formula  theory  ρ [g cm⁻³]  average nearest-neighbor distance [Å]  unit cell dimension a [Å]  average nearest-neighbor distance at the 4-coordinate B site [Å]  experimental value
cubic BP  GGA-PBE  2.954  1.969  4.546  1.969  density 2.9 g/cm³ (sphalerite, low-temperature form), a = 4.538 Å (zincblende, 298 K)